| Compound | Symmetry | System | Functional | Remark | CBM depth below vacuum [eV] | observed |
|---|---|---|---|---|---|---|
| GaBAs2 | #156 | (11-20) facet, film thickness 11.0 Å | HSE06 hybrid DFT | - | 4.00 | - |
| AsS2 | #5 | sheet, 2-layer-thick film | optB86b-vdW | doubtful: the cells may differ in a second way, such as a distortion that only some of them made, so their differences needn't come from the stated change | 3.71 | - |
| LaSbP2 | #8 | (010) facet, film thickness 15.9 Å | LAK | - | 4.27 | - |
| Ga2Si2O7 | #12 | (110) facet, film thickness 14.5 Å | r2SCAN meta-GGA | - | 4.39 | - |
| PbTe (lead telluride) | #194 | (11-20) facet, film thickness 9.0 Å | DFT (PBEsol) | - | 3.92 | PbTe (Fm-3m): electron affinity = 4.7 eV |
| Cd5S2Se3 | I-4m2 | (100) surface, 8.5 Å film | HSE06 hybrid DFT | - | 4.02 | - |
| AcBr2I | Cmcm | (110) surface, 8.9 Å film | r2SCAN meta-GGA | - | 2.63 | - |
| In2Ga2PSb3 | #156 | (11-20) facet, film thickness 8.7 Å | r2SCAN meta-GGA | - | 3.82 | - |
| Bi2Se2Te | #160 | sheet, 2-layer-thick film | PBEsol+D3 | doubtful | 4.61 | - |
| Tl2GeF6 (thallium hexafluorogermanate) | #164 | (11-20) facet, film thickness 11.6 Å | HSE06 hybrid DFT | - | 2.50 | - |
| Zr3Ti2S10 | C2/m | sheet, 1 layer | HISS | - | 5.42 | - |
| Ag2Zn2TeO6 | C2/m | (010) surface, 9.2 Å film | r2SCAN meta-GGA | - | 4.04 | - |